DFT results

formula, system, theory, remark, result
antipolar orthorhombic (Pbca) ZrO2 with Pr on 12.5% of the cation sites and compensating vacancies on 3.12% of the O sites, "stress-free, one quasi-random Zr28Pr4O62 cell", r2SCAN+rVV10, not checked against measurements; 4f levels left out, theoretical band-gap energy (counting any defect levels) 4.08 eV
a bilayer of ZrSSe (S-Zr-Se from the bottom) on SnS2 in AbC BaC stacking, "sites lettered from the bottom, anions in capitals, strained to a common lattice", HSE06 on r2SCAN+rVV10 geometries, not checked against measurements, theoretical band-gap energy 1.31 eV
"Mg/Zr co-substituted GaN in the layered hexagonal phase, kept flat, with cation-site fractions of 8.33% and 8.33%, respectively", "+2% biaxial strain relative to the wurtzite phase's (0001) plane, one Ga40Mg4Zr4N48 SQS cell", HSE06 on r2SCAN+rVV10 geometries, this method missed its lab check, theoretical band-gap energy (counting any defect levels) 2.68 eV
polar Pca2₁ phase of HfO2 with 6.25 cat.% La and compensating vacancies on 1.56% of O sites, "(111)-oriented film at +3% epitaxial strain, biaxial, one Hf30La2O63 special quasirandom structure, uniform switching through the t-phase", HSE06 on r2SCAN+rVV10 geometries, "the tetragonal structure is no minimum here, so the path may pass by others", theoretical band-gap energy (at the transition state) 4.90 eV
α-PbO2-type TiO2 with 2 Ga for Ti and 1 W for Ti in 16 formula units, "lowest arrangement found, stress-free, space group P1", HSE06 on r2SCAN+rVV10 geometries, not checked against measurements; the α-PbO2-type cell's phonons weren't tested, theoretical band-gap energy 4.08 eV
Mg/Zr co-substituted wurtzite AlN with cation-site fractions of 16.7% Mg and 16.7% Zr, "(0001) film, -2% biaxial strain, one Al32Mg8Zr8N48 SQS, lowest-barrier unconstrained switching path found, 48 f.u.", HSE06 on r2SCAN+rVV10 geometries, -, theoretical band-gap energy (at the transition state) 3.17 eV
tetragonal (P42/nmc) HfO2 with S on 3.12% of the anion sites, "stress-free, Hf32O62S2 cell", HSE06 on r2SCAN+rVV10 geometries, "not checked against measurements; the tetragonal cell is distorted, and is tetragonal only on average", theoretical band-gap energy (counting any defect levels) 4.88 eV
monoclinic (P21/c) Hf0.5Zr0.5O2 with Sc on 12.5% of the cation sites and Mo on 6.25% of the cation sites, "stress-free, one quasi-random Hf13Zr13Sc4Mo2O64 cell", HSE06 on r2SCAN+rVV10 geometries, not checked against measurements, theoretical band-gap energy (counting any defect levels) 2.96 eV
antipolar orthorhombic (Pbca) ZrO2 with Se on 6.25% of the anion sites, "no external stress, supercell composition Zr32O60Se4", DFT (PBEsol), not checked against measurements, theoretical band-gap energy (counting any defect levels) 1.86 eV
m-HfO2 in P21/c co-substituted on the anion sublattice by N (1.56%) and H (1.56%), "no external stress, supercell composition Hf32O62NH", hybrid DFT (HSE06), not checked against measurements, theoretical band-gap energy (counting any defect levels) 5.41 eV
a bilayer of GaSe-type In2SSe (S-In-In-Se from the bottom) on GaSe-type In2SSe (Se-In-In-S from the bottom) in AbbA BccB stacking, "sites lettered from the bottom, anions in capitals", DFT (LDA), not checked against measurements, theoretical band-gap energy 1.26 eV
layered hexagonal (held flat) ZnO with Ca on 8.33% of the cation sites, "clamped to the wurtzite phase's (0001) plane at -2% biaxial strain, one quasi-random Zn44Ca4O48 cell", HSE06 on r2SCAN+rVV10 geometries, this method missed its lab check, theoretical band-gap energy (counting any defect levels) 2.75 eV
"sphalerite-structure AlN:(Sr,Ti) with 4.17 at.% Sr and 4.17 at.% Ti relative to all cations", "unstressed, disorder represented by a single Al44Sr2Ti2N48 quasirandom cell", HSE06 on r2SCAN+rVV10 geometries, this method missed its lab check, theoretical band-gap energy (counting any defect levels) 2.83 eV
polar Pca2₁ phase of Hf0.5Zr0.5O2 with 3.12 cat.% Sr and compensating vacancies on 1.56% of O sites, "(001) film, 0% biaxial strain, one Zr16Hf15SrO63 SQS, lowest-barrier unconstrained switching path found, 32 f.u.", HSE06 on r2SCAN+rVV10 geometries, -, theoretical band-gap energy (at the transition state) 5.24 eV
ZrSSe (Se-Zr-S from the bottom) on ZrSe2 bilayer in AbC AbC stacking, "stacking sequence read from the bottom up, capital letters denote anions, lattice-matched by strain", HSE06 on r2SCAN+rVV10 geometries, not checked against measurements, theoretical band-gap energy 1.06 eV
Ca4Hf3O10 member of the Ruddlesden-Popper homologous series, "(001)-oriented film under +2% biaxial strain, space group P21/c", DD-PBE0 on r2SCAN+rVV10 geometries, not checked against measurements; the Ruddlesden-Popper cell can't hold tilts that may lower it, theoretical band-gap energy 6.61 eV
polar Pca2₁ phase of Hf0.25Zr0.75O2 with 6.25 cat.% La and compensating vacancies on 1.56% of O sites, "unstressed, disorder represented by a single Zr23Hf7La2O63 quasirandom cell", r2SCAN+rVV10, not checked against measurements, theoretical band-gap energy (counting any defect levels) 3.94 eV
"sphalerite-structure GaN:(Mg,Ge) with 4.17 at.% Mg and 4.17 at.% Ge relative to all cations", "unstressed, disorder represented by a single Ga44Mg2Ge2N48 quasirandom cell", r2SCAN+rVV10, the same calculation in HSE06 missed its lab check, theoretical band-gap energy (counting any defect levels) 1.86 eV
polar orthorhombic (Pca21) ZrO2 with Y on 6.25% of the cation sites and W on 3.12% of the cation sites, "stress-free, one quasi-random Zr29Y2WO64 cell", hybrid DFT (HSE06), not checked against measurements, theoretical band-gap energy (counting any defect levels) 4.17 eV
"(Zn, Ta) co-doped rutile TiO2 with 1 Zn and 2 Ta on Ti sites in 16 formula units", "stress-free Cm structure, most stable atomic arrangement found", DD-PBE0 on r2SCAN+rVV10 geometries, not checked against measurements; the rutile cell can't hold a distortion that may lower it, theoretical band-gap energy 3.13 eV
"hafnium-substituted rock-salt MgO with 2 Mg vacancies, 2 Hf for Mg per 16 formula units", "most stable configuration found, cell and ions fully relaxed, C2/m symmetry", HSE06 on r2SCAN+rVV10 geometries, not checked against measurements, theoretical band-gap energy 6.12 eV
monolayer HfOBr2 (NbOI2 type), initialized with a polar distortion and relaxed, PBEsol with spin-orbit coupling, not checked against measurements; it has no polar well, theoretical band-gap energy 2.07 eV
Na/In co-doped rocksalt ZnO with 25% Na and 25% In on the cation sites, "unstressed, disorder represented by a single Zn24Na12In12O48 quasirandom cell", HSE06 on r2SCAN+rVV10 geometries, this method missed its lab check, theoretical band-gap energy (counting any defect levels) 2.78 eV
polar orthorhombic (Pca21) HfO2 with Mg on 6.25% of the cation sites and Mo on 6.25% of the cation sites, "unstressed, disorder represented by a single Hf28Mg2Mo2O64 quasirandom cell", hybrid DFT (HSE06), not checked against measurements, theoretical band-gap energy (counting any defect levels) 3.37 eV